{"compound": "TiPt12Sn3", "space_group": "P4/mmm", "system": "In substituting for Sn (site 1 of 2), 1 in 6", "method": "r2SCAN", "density of states N(E) averaged over approximately E_F ± 0.4 eV [states/eV per atom]": 0.361}